DFT results

PBE+D3 run on MgInAlO4 (R3m), neutral Mg-on-Al antisite, 28-atom cell finished: theoretical widest gap near the Fermi level = 2.613 eV, theoretical gap between filled and empty levels = 0.000 eV
LDA run on Zn2SeS (P-4m2), neutral S-on-Se antisite, 32-atom cell finished: theoretical widest gap near the Fermi level = 1.543 eV, theoretical gap between filled and empty levels = 1.543 eV
r²SCAN run on orthorhombic ordered In0.5Ga0.5P (Pmn21), neutral Ga(P) (next to 3 Ga and 1 In), (001)-oriented, in-plane biaxial strain of -2.25%, supercell size 32 atoms finished: theoretical widest gap near the Fermi level = 0.583 eV, theoretical gap between filled and empty levels = 0.000 eV; vs observed: undoped In0.5Ga0.5P (alloy, F-43m): band gap 1.9 eV (298 K, direct, random alloy (disordered Ga/In))
PBEsol+D3(BJ) run on Cd3SSeTe (P3m1), neutral Se vacancy, under -1.5% of biaxial strain in the (0001) plane (on the ordered crystal's own axes), 24-atom cell finished: theoretical widest gap near the Fermi level = 0.325 eV, theoretical gap between filled and empty levels = 0.325 eV